DFT results

| Formula | Symmetry | System | Theory | Remark | Result |
|---|---|---|---|---|---|
| monoclinic hafnium oxide | P2_1/c, monoclinic | complex formed by Sc incorporated on the Hf sublattice and Ta incorporated on the Hf sublattice, ground-state structure at each charge state q | HSEsol | not checked against measurements | lowest eigenvalue of the elastic dipole tensor in charge state 0 (positive for lattice expansion) -6.9 eV; middle principal value of the elastic dipole tensor Pij at q = 0 (positive = expands the crystal) -5.1 eV; highest principal component of the elastic dipole tensor, P_max (charge state 0, positive for expansion of the host) -4.3 eV |
| amorphous-phase In2O3 | - | In atom (neighbours O at 2.10, 2.11 and 2.19 Å; H at 1.87 and 1.91 Å; nearest metal In at 3.16 Å; 1.87 Å from the defect) at an O vacancy holding two H (charge 0; as two H on metals; the missing O was bonded to 4 In; nearest metals In at 2.1 Å, In at 2.2 Å, In at 2.4 Å, In at 2.9 Å and In at 3.9 Å) | r2SCAN | such values missed their lab check, which had only other elements; a learned potential made the glass | ¹¹⁵In nuclear quadrupole coupling constant (C_Q) 210 MHz; quadrupole asymmetry parameter η 0.22 |
| Zn7MgSe8 | F-43m, cubic | Pb incorporated on the Mg sublattice, chemically ordered alloy | r2SCAN with HSE06 band edges | such peaks were too low in GaN | Eem (radiative e⁻ capture, initial charge +1) 1.08 eV |
| the reaction HCHO* → HCO* + H* on Mo(110) precovered with 1.8 CH2CHCHCH2 per nm² | - | 1.12 nm² cell | optB88-vdW//rev-vdW-DF2 | the same calculation in rev-vdW-DF2 missed its lab check on clean surfaces' barriers; the layer has a lower arrangement that the search missed; any barrier to entering the layer is left out | Ea,app (from the gas-phase reactant) -1.99 eV |
| 4H-SiC (P63mc) at a substitutional Mg doping level of 7.6×10²⁰/cm³ (1.56% of Si lattice sites) | - | ordered array of neutral impurities on quasi-cubic (k) sites, 4 nearest-neighbor C, pure host's r2SCAN lattice, local symmetry 3m, spin-orbit coupling neglected | TASK on r2SCAN geometries | not checked against measurements; another form is close in energy, and other methods may prefer it; the valence band edge is ill-defined | doping-induced energy shift of the lowest VBM sublevel, minority spin -0.087 eV; spectral weight of the lowest minority-spin level formed by the splitting of the top of the valence band 74 %; shift due to doping of the second-lowest minority-spin level arising from the splitting of the valence band maximum (VBM) 0.493 eV; spectral weight of the second-lowest minority-spin level derived from the valence-band edge 24 % |
| interstitial C near the interface of SiO2 on 4H-SiC(11-20) | - | 0.7 Å into the amorphous SiO2 from interface 2, bonded to 1 C + 1 O at charge +2, bonded to 1 C + 1 O + 1 Si at charge -2 | HISS | one site in one model; the same calculation in HSE06 missed its lab check | U_eff (q = +1) -1.51 eV; U_eff (q = 0) 2.89 eV; U_eff (q = -1) 1.39 eV |
| reaction Si2H6* → 2 SiH3* on Si-terminated CoSi2(111) precovered with 1.3 iPr-amd per nm² | - | 1.49 nm² cell, iPr-amd: N,N'-diisopropylacetamidinate | optB88-vdW//rev-vdW-DF2 | the same calculation in rev-vdW-DF2 missed its lab check on clean surfaces' barriers | activation energy from the adsorbed reactant 1.21 eV; reverse reaction barrier with respect to separately adsorbed products 2.14 eV; Ea,app (from the gas-phase reactant) 0.76 eV |
| amorphous 1:4:1 indium-gallium-zinc oxide | - | O atom (bonded to 3 Ga; 2.57 Å from the defect) at an O vacancy holding two H (charge +2; as one H on metal and a hydroxyl; the missing O was bonded to 1 In, 1 Ga and 1 Zn; nearest metals Ga at 2.1 Å, Zn at 2.2 Å, In at 2.7 Å, Ga at 2.8 Å and Zn at 3.1 Å) | r2SCAN | such values missed their lab check; a learned potential made the glass | NQCC C_Q for ¹⁷O 4.41 MHz; quadrupole asymmetry parameter η 0.69 |
| V_O + S near the interface of a-ZrO2 on a-Al2O3 | - | at a depth of 0.1 Å in amorphous Al2O3 from interface 1 | TASK | one site in one model; a metastable level in HSE06; the passivant doesn't stay bonded at the defect; the defect moves or rebonds away from this site; includes a wider rearrangement of the stack; an unsure charge correction; the same calculation in HSE06 missed its lab check | E(+6/+5) − EV, with EV of amorphous ZrO2 2.49 eV |
| interstitial Cl in amorphous In-Zn oxide (In:Zn = 2:1) | - | at a site where it rests at charge -1 as a chloride ion, with Cl bonded to Zn at 2.40 Å, In at 2.62 Å, In at 2.68 Å, Fermi level at the conduction band minimum, against ½Cl2 | DD-PBE0 | a learned potential made the glass; not checked against measurements; one site in one model; includes a lasting rearrangement of the glass | formation energy of the defect in the -1 charge state -0.65 eV |
| Si-rich hydrogenated amorphous silicon nitride (a-SiN:H, 13 at.% H, Si52N56H16 supercell) | - | one H2 molecule, at one cell's bottleneck, in a ring of 7 Si and 5 N atoms, centred 1.3 Å from the nearest atom of the undisturbed glass, closest contact H to H 1.54 Å, at the transition state | r2SCAN+rVV10 | the glass is a bond-switching model | q_Bader(molecule) -0.08 e; intramolecular bond length 0.746 Å; largest shift in position of a host atom 0.78 Å; distortion energy of the glass matrix 0.91 eV |
| amorphous InGaZnO4 with 6.9 OH per nm² | - | Al atom (in C2H5Al; bonded to C, and to 3 O of the surface) of the adsorbed product of the step O-H* + O-AlEt2* → (O)2AlEt* + C2H6 (earlier: AlEt3 monomer binds at O-H and loses Et as C2H6), coverage 0.86 per nm² | HSE06 ΔSCF on r2SCAN+rVV10 geometries | its lab check passed, but had no case like this; one small patch, and a learned potential made the glass; the surface is metastable, as it has a lower form; its calibration, in a metal, may not carry over; the product may have lower forms | Al 2p3/2 binding energy (referenced to the vacuum level of the adsorbate-free surface, calibrated to one measured line) 77.97 eV |
| Au | Fm-3m | F trapped at a vacancy, F next to 12 Au, including the vacancy's formation, F taken from F2 gas | PBEsol on rescaled r2SCAN geometries | not checked against measurements | solution energy without ZPE correction -0.65 eV |
| HfSiO4 | I41/amd | Cu on Hf's site, net spin 3 μB at charge 0 and 2 μB at charge -1 | DD-r2SCAN | the same atoms are lower as another defect; the spin is unsure; such values missed their lab check | photon energy of vertical emission on electron capture at charge 0, if radiative 5.46 eV; E_abs for electron photoemission to the conduction band from q = -1 (vertical) 8.01 eV; vertical photoluminescence energy for hole capture at charge -1 0.58 eV; vertical photoionization energy for hole emission from charge state 0 3.12 eV |
| 4H-SiC | P63mc | S on C's site next to interstitial N, 4H polytype, charge 0, spin 1/2, on the hexagonal site of C, about C1 symmetry, nucleus: C with 4 Si at 1.84 to 1.90 Å, 1.88 Å from the atom with the most spin | DD-PBE0 on HSE06 geometries | this charge is never the stable one | isotropic ¹³C hyperfine coupling constant 60.0 MHz; dipolar ¹³C hyperfine coupling constant T (A∥ = a_iso + 2T) 2.83 MHz; site spin magnetisation (Voronoi-cell integration) 0.041 electrons |
| O vacancy plus Cl close to the interface between SiO2 and a polar face of GaN | - | a-SiO2/GaN(0001) Ga-face, interface 1, 0.7 Å into the a-SiO2 | HSE06 | one site in one model; a metastable level; this method missed its lab check | E(+1/0) − EV, with EV of GaN 3.05 eV |
| gallium arsenide | - | Ir incorporated on the Ga sublattice, charge 0, spin 1, about Cs symmetry, nucleus: Ga with 4 As at 2.45 to 2.47 Å, 4.04 Å from the atom with the most spin, mean of 3 alike | PBEsol on HSE06 geometries | the ground state is unsure | site spin magnetisation (Voronoi-cell integration) 0.033 electrons |
| α-alumina | - | complex formed by C incorporated on the O sublattice and Ga incorporated on the Al sublattice, charge -1, spin 1/2, about C1 symmetry, nucleus: Al with 5 O at 1.87 to 2.08 Å and 1 C at 1.97 Å, 1.97 Å from the atom with the most spin | HSE06 | the isotropic part lacks core polarization | principal ²⁷Al hyperfine coupling of smallest magnitude 71.3 MHz; ²⁷Al principal hyperfine constant Aii (middle in magnitude) 71.6 MHz; largest-magnitude principal value of the ²⁷Al hyperfine tensor 95.7 MHz |
| (CH3)2NNH2 adsorbed on PF3-precovered Rh(111) with 3.0 PF3 per nm² | - | 1.01 nm² of surface per periodic cell | rev-vdW-DF2 | this method missed its lab check on clean surfaces | surface binding energy of the adsorbate, Eb (negative if bound) -2.02 eV; change in E_ads with respect to the pristine surface (positive = less strongly bound) -0.32 eV |
| the reaction Ni(Me-amd)2* → Ni(Me-amd)* + Me-amd* on Al/Ni-terminated NiAl(110) precovered with 11.0 H per nm² | - | 1.64 nm² cell, Me-amd: N,N'-dimethylacetamidinate | rev-vdW-DF2 | this method missed its lab check on clean surfaces' barriers; the barrier may be far too high, as the path may not begin at the reactant's lowest pose | activation energy from the adsorbed reactant 1.33 eV; Ea,app (from the gas-phase reactant) -2.00 eV |
| pristine AlN(10-10) | - | ordered monolayer of the alcohol C18H38O (R-OH → RO* + H*, R = octadecyl, H* on a surface anion), 4.32 molecules/nm², 2 per cell | rev-vdW-DF2 | not checked against measurements | grafting energy per molecule from the vapour onto the ungrafted surface (favourable when negative) -4.57 eV; reaction energy per unit area relative to the uncoated surface and gas-phase molecules (negative = favorable) -19.7 eV/nm² |
| hydroxylated wurtzite ZnO(0001) surface with 5.6 OH per nm² in bridge sites | - | N atom (bonded to 2 C and Hf, and to Zn of the surface) of intact adsorbed HfCp(NMe2)3, surface coverage 0.92 nm⁻² | r2SCAN+rVV10 | the slab has an unscreened polarization field; partly dissociated, with a bond stretched by over 18%; a bond of the surface opens | bond length d(N-C) 1.47 Å; bond length d(N-Hf) 2.31 Å; adsorbate–substrate bond distance d(N–Zn) 2.02 Å; vertical distance above the highest heavy atom of the adsorbate-free surface 1.0 Å |
| zinc blende ZnS | F-43m, cubic | N incorporated on the S sublattice | r2SCAN with HSE06 band edges | a further charge may be stable; this method missed its lab check | maximum stable charge state 0.00 e; minimum stable charge state -1 e |
| zirconium nitride | Fm-3m, cubic | S bound to the N vacancy, S adjacent to 6 Zr | r2SCAN | - | closest S-Zr contact 2.46 Å; distance from S to the nearest ideal N lattice site (vacant) 0.00 Å |
| AlSc | Pm-3m, cubic | Ni diffusion via vacancies, Al-site species + V_Al pair, chemical-potential range cut off by elemental precipitation or spontaneous vacancies, stability against other compounds not imposed | r2SCAN | this method missed its lab check; the whole cell distorts, so it may depend on the cell's size; diffusion in real samples may be far faster | activation energy of diffusion with equilibrium vacancies, Sc-rich 2.75 eV; activation energy of diffusion with equilibrium vacancies, Al-rich 3.73 eV |
| nitrogen vacancy with an added fluorine atom near the interface of Al2O3 deposited on GaN(0001) | - | distance from interface 2 6.2 Å, within GaN, (000-1) N-face in contact with Al2O3 | HSE06 | one site in one model; this method missed its lab check | E(+2/0) − EV, with EV of GaN 2.63 eV |
| α-cristobalite SiO2(101) with 4.9 single silanols per nm² | - | reaction O-SiH2I* + H2O2 → O-SiHI(OH)* + H2O (oxidant's insertion; following O-H* + SiH2I2 → O-SiH2I* + HI; the grafted Si is bonded to one O of the surface), 1.63 nm² cell | HSE06-D3(BJ)//r2SCAN+rVV10 | not checked against measurements | energy change on reactant adsorption (adsorbed minus separated) -0.68 eV |
| amorphous Ga-Zn mixed oxide with a molar Ga-to-Zn ratio of 5:1 | - | Ga atom (bonded to 5 O at 1.88 to 2.05 Å), quenched sample no. 7, free of defects | r2SCAN | such values missed their lab check; a learned potential made the glass | C_Q(⁷¹Ga) 18.8 MHz; quadrupole asymmetry parameter η 0.84 |
| splitting of SiBr(CH3)3* into co-products SiBr(CH3)2* and CH3* on the (110) face of tungsten | - | - | optB88-vdW//rev-vdW-DF2 | the same calculation in rev-vdW-DF2 missed its lab check; only an estimate, as no saddle converged; further bonds break past the saddle; the top lies below the separated reactants or products | activation energy from the adsorbed reactant 0.59 eV; Ea,app (from the gas-phase reactant) -0.25 eV |
| dissociation of adsorbed O2 into 2 adsorbed O on Ru(0001) precovered with 1.3 hexafluoroacetylacetonate per nm² | - | 1.59 nm² cell, hfac: hexafluoroacetylacetonate | harmonic transition-state theory on optB88-vdW//rev-vdW-DF2 | the same calculation in rev-vdW-DF2 missed its lab check on clean surfaces' barriers; any barrier to entering the layer is left out; no saddle was found on the path | log10 of the reactive sticking coefficient at 300 °C, neglecting site blocking by the layer 0.0 |
| ruthenium monosilicide | Pm-3m, cubic | Ag incorporated on the Ru sublattice, chemical-potential range limited by precipitation of the pure elements or by vacancies forming spontaneously, without other compounds as competing phases | optB86b-vdW on r2SCAN geometries | not checked against measurements; may not be converged with the cell's size | Ag impurity formation energy in the Ru-rich limit, referenced to bulk Ag 3.08 eV; Ag impurity formation energy in the Si-rich limit, referenced to bulk Ag 2.48 eV |
| Pca2_1 Hf0.5Zr0.5O2 (001) slab in vacuum (6 cation layers) | - | polar axis along c, alternating Hf/Zr layers, uptake of 1 HF per 26 Å² on each face, face polarity labels taken from the as-cut slab | r2SCAN+rVV10 | not checked against measurements; the film left that phase as it relaxed, and what it became depends on the search | excess stress per surface in the direction of the 5.04 Å cell edge (positive values tensile) -3.08 N/m; excess stress per surface transverse to the 5.04 Å cell edge (positive values tensile) 4.33 N/m; magnitude of the excess shear force per unit length per face along the 5.04 Å cell edge 1.58 N/m |